DFT results

InGaZnO4 (amorphous, low density, 4.75 g/cm³), Ga atom (bonded to 4 O at 1.85 to 1.88 Å) (the lower in coupling of 2 such), defect-free quenched configuration #6 | r2SCAN meta-GGA (remark: such values missed their lab check; a learned potential made the glass) | nuclear quadrupole coupling constant C_Q of ⁷¹Ga: 9.9 MHz | η_Q: 0.74